First-principles data

We ran optB88-vdW on neutral V_Mg (site 1 of 3) in Cd2 Hg1 Mg3 S6 (Cm, monoclinic) (36-atom cell, from the pure elements) (remark: doubtful: it includes the strain energy of another functional's geometry) and found that its E_form is 6.08 eV.

When a neutral Te vacancy (site 1 of 2) in Ag2SnSiTe4 (Fmm2) (32-atom cell, from the pure elements) is calculated with MACE-MPA-0 (machine-learned potential), the E_form is 1.28 eV.

When neutral V_Rh (next to 7 Al and 1 Ti) in Al5 Rh6 Ti1 (Cmmm, orthorhombic) (36-atom cell, from the pure elements) is calculated with DFT-r2SCAN, the E_form is 1.91 eV.

When neutral V_Ag in Ag4 Bi1 Sb1 (F4̄3m, cubic) (24-atom cell, from the pure elements) is calculated with DFT (LDA) (remark: doubtful: it includes the strain energy of another functional's geometry), the E_form is 1.16 eV.

When neutral V_Ga in orthorhombic gallium(III) selenide (45-atom cell, Se-rich) is calculated with DFT-PBEsol, the E_form is 1.79 eV.

When neutral V_N (site 5 of 5) in ordered In₀.₈Al₀.₂N (Cm, monoclinic) (30-atom cell, from the pure elements) is calculated with rev-vdW-DF2 (remark: doubtful: it includes the strain energy of another functional's geometry), the E_form is 2.18 eV.

When neutral V_In (next to 2 In, 6 Ni and 1 Sn) in In1 Ni2 Sn1 (Pmm2, orthorhombic) (24-atom cell, from the pure elements) is calculated with DFT-r2SCAN, the E_form is 1.80 eV.

When neutral V_Te (site 7 of 7) in Cd1 Hg6 Te7 (Cm, monoclinic) (42-atom cell, from the pure elements) is calculated with MS0 (remark: doubtful: it includes the strain energy of another functional's geometry), the E_form is 1.67 eV.

When neutral V_Pd (site 3 of 3) in Mn1 Pd5 (Amm2, orthorhombic) (36-atom cell, Pd-rich) is calculated with SevenNet-0 (machine-learned potential), the E_form is 1.01 eV.

We ran r²SCAN+rVV10 on neutral V_Nb (4-fold site) in Ge2 Nb3 (P4/mbm, tetragonal) (30-atom cell, Ge-rich) (remark: doubtful: it includes the strain energy of another functional's geometry) and found that its E_form is 1.12 eV.

When a neutral Fe-on-Sn antisite in TaMnFeSn (F-43m) (32-atom cell, from the pure elements) is calculated with MS1 (remark: doubtful: it includes the strain energy of another functional's geometry), the E_form is 5.11 eV.

We ran DFT (LDA) on a neutral Ge vacancy (site 3 of 6) in SnSiGe2 (Pmm2) (32-atom cell, from the pure elements) (remark: doubtful: it includes the strain energy of another functional's geometry) and found that its E_form is 2.62 eV.

When a neutral O interstitial in CsTiO6I (P312) (27-atom cell, from the pure elements) is calculated with DFT-r2SCAN, the E_form is 0.93 eV.

We ran DFT (LDA) on neutral V_Ga in Al1 Ga1 In1 Sb3 (Cm, monoclinic) (36-atom cell, from the pure elements) (remark: doubtful: it includes the strain energy of another functional's geometry) and found that its E_form is 2.43 eV.

When neutral V_Sc in F6 Li1 Sc1 Tl2 (Fm3̄m, cubic) (40-atom cell, from the pure elements) is calculated with DFT-PBEsol, the E_form is 12.41 eV.

When a neutral Ga vacancy (site 1 of 3) in Sr2Pt3Ga4Sn (P-4m2) (30-atom cell, from the pure elements) is calculated with r²SCAN+D3(BJ)-ATM, the E_form is 1.83 eV.

We ran DFT-r2SCAN on neutral Zr_Na in Au3 Na1 Te4 Zr1 (P4̄3m, cubic) (36-atom cell, from the pure elements) (remark: doubtful) and found that its E_form is 2.82 eV.

We ran SCAN+rVV10 on neutral V_Al (5-fold site) in Al6 Au1 Ba1 (P4/mmm, tetragonal) (32-atom cell, from the pure elements) (remark: doubtful: it includes the strain energy of another functional's geometry) and found that its E_form is 1.64 eV.

When neutral V_Ge in Ge1 Li1 Lu1 Pd1 (F4̄3m, cubic) (32-atom cell, from the pure elements) is calculated with SOGGA, the E_form is 3.89 eV.

We ran PET-MAD-S 1.6 (machine-learned potential) on neutral V_Pd (site 2 of 3) in In1 La2 Pd4 Zn3 (P4̄m2, tetragonal) (30-atom cell, from the pure elements) and found that its E_form is 1.31 eV.

When neutral V_Co (next to 6 Al and 2 Ti) in Al5 Co6 Ti1 (Cmmm, orthorhombic) (36-atom cell, from the pure elements) is calculated with DFT-r2SCAN, the E_form is 0.96 eV.

When neutral V_Ag (site 6 of 8) in Ag8 Cu1 In3 (P3m1, trigonal) (48-atom cell, from the pure elements) is calculated with SG4 (remark: doubtful: it includes the strain energy of another functional's geometry), the E_form is 0.94 eV.

When neutral V_La in Be1 Cr1 La3 S7 (P6₃, hexagonal) (24-atom cell, from the pure elements) is calculated with MACE-MPA-0 (machine-learned potential) (remark: not the ground state), the E_form is 7.76 eV.

We ran MACE-MPA-0 (machine-learned potential) on neutral Si_Au in Au1 Cu4 Si1 (C2/m, monoclinic) (24-atom cell, from the pure elements) and found that its E_form is 0.02 eV.